Computed values

| formula | space group | case | method | remark | result |
|---|---|---|---|---|---|
| Th2Co17 | R-3m | (10-11) surface | RPBE | - | RPBE ΔE_ads(*O) -1.325 eV |
| SrNi4Sn2(100) | I4/mcm, #140 | - | RPBE | - | RPBE ΔE_ads(*O) 0.00 eV; RPBE-calculated adsorption energy E_ads for OH -0.68 eV; difference in adsorption energy (O minus OH) calculated with the RPBE functional 0.68 eV |
| U2IrC2(110) | I4/mmm, #139 | - | RPBE | - | RPBE ΔE_ads(*O) -1.547 eV |
| LaAu2Al2 | P4/nmm | (112) surface | RPBE | - | RPBE ΔE_ads(*O) -2.102 eV |
| ZrCu2Zn | Fm-3m | (110) surface | RPBE | - | RPBE ΔE_ads(*O) -2.408 eV; RPBE-calculated adsorption energy E_ads for OOH 1.97 eV; difference in adsorption energy (O minus OOH) calculated with the RPBE functional -4.38 eV |
| Sc3Ir4Zn(110) | P4/mmm, #123 | - | RPBE | - | RPBE ΔE_ads(*O) -1.30 eV |
| GdCo2Ge2(001) | I4/mmm, #139 | - | RPBE | - | RPBE ΔE_ads(*O) -1.243 eV |
| TiTa4W3(001) | Pmmm, #47 | - | RPBE | - | RPBE ΔE_ads(*O) -2.793 eV |
| Ta5Ga2C3(01-12) | R-3m, #166 | - | RPBE | - | RPBE ΔE_ads(*O) -1.355 eV |
| TmNi2Ge2(103) | I4/mmm, #139 | - | RPBE | - | RPBE ΔE_ads(*O) -0.88 eV; RPBE-calculated adsorption energy E_ads for CO -1.12 eV; difference in adsorption energy (O minus CO) calculated with the RPBE functional 0.24 eV |
| Pd2Te(011) | Pnma, #62 | slab: large | RPBE | - | RPBE ΔE_ads(*O) 2.19 eV |
| Cu12As4S13 | I-43m | (110) surface | RPBE | - | RPBE ΔE_ads(*O) 1.59 eV |
| Ti3GeN(130) | Cmcm, #63 | - | RPBE | - | RPBE ΔE_ads(*O) -2.58 eV |
| Fe2Co3Si(010) | Cmmm, #65 | - | RPBE | - | RPBE ΔE_ads(*O) -0.382 eV |
| PtAu(01-12) | R-3m, #166 | - | RPBE | - | RPBE ΔE_ads(*O) 1.74 eV; RPBE-calculated adsorption energy E_ads for OH 0.81 eV; difference in adsorption energy (O minus OH) calculated with the RPBE functional 0.93 eV |
| Mn6Co5Ge | Cmmm | (010) surface | RPBE | - | RPBE ΔE_ads(*O) -0.85 eV; RPBE ΔE_ads(*C) 1.22 eV; RPBE adsorption energy difference E_ads(C) − E_ads(O) 2.06 eV |
| Ti2BeB3(111) | Pmm2, #25 | - | RPBE | - | RPBE ΔE_ads(*O) -2.43 eV |
| ScIr5(131) | Cmmm, #65 | - | RPBE | - | RPBE ΔE_ads(*O) -0.17 eV; RPBE-calculated adsorption energy E_ads for CO -2.05 eV; difference in adsorption energy (O minus CO) calculated with the RPBE functional 1.88 eV |
| ScInSn(010) | Cmcm, #63 | - | RPBE | - | RPBE ΔE_ads(*O) -1.52 eV; RPBE-calculated adsorption energy E_ads for CO -1.04 eV; difference in adsorption energy (O minus CO) calculated with the RPBE functional -0.48 eV |
| Mg3Pd3Zn2 | R3m, #160 | slab: large | RPBE | −0.56 eV and −0.22 eV on other faces | RPBE ΔE_ads(*O) -0.61 eV |
| NiAs-type nickel(II) telluride(10-11) | P63/mmc, #194 | - | RPBE | - | RPBE ΔE_ads(*O) 1.96 eV; RPBE-calculated adsorption energy E_ads for CO -0.49 eV; difference in adsorption energy (O minus CO) calculated with the RPBE functional 2.45 eV |
| Pt4Au5(301) | I4/mmm, #139 | - | RPBE | - | RPBE ΔE_ads(*O) 1.744 eV; RPBE-calculated adsorption energy E_ads for OOH 4.01 eV; difference in adsorption energy (O minus OOH) calculated with the RPBE functional -2.27 eV |
| ZrCd(102) | P4/nmm, #129 | slab: large | RPBE | - | RPBE ΔE_ads(*O) -3.19 eV |
| Ba3In4Bi4(121) | Immm, #71 | - | RPBE | relaxed again to a volume 10% larger than its try's | RPBE ΔE_ads(*O) -0.03 eV; RPBE-calculated adsorption energy E_ads for CO -0.21 eV; difference in adsorption energy (O minus CO) calculated with the RPBE functional 0.18 eV |
| ZrPt(111) | Cmcm, #63 | - | RPBE | - | RPBE ΔE_ads(*O) -1.68 eV |
| A15 Mo3Ga | Pm-3n | (100) surface | RPBE | - | RPBE ΔE_ads(*O) -1.35 eV; RPBE ΔE_ads(*C) 1.51 eV; RPBE adsorption energy difference E_ads(C) − E_ads(O) 2.85 eV |
| UTaC2(10-14) | R-3m, #166 | - | RPBE | - | RPBE ΔE_ads(*O) -1.10 eV |
| TiW3B4(011) | Pmm2, #25 | slab: large | RPBE | - | RPBE ΔE_ads(*O) -2.378 eV |
| Hf5ZrN6(11-20) | P63/mcm, #193 | slab: large | RPBE | - | RPBE ΔE_ads(*O) -2.406 eV |
| Y2ThIr | Pnma | (010) surface | RPBE | - | RPBE ΔE_ads(*O) -3.312 eV |
| Zr4Ni2N(111) | Fd-3m, #227 | - | RPBE | - | RPBE ΔE_ads(*O) -2.778 eV |
| Lu2ScNiC4(001) | Immm, #71 | - | RPBE | - | RPBE ΔE_ads(*O) -1.777 eV |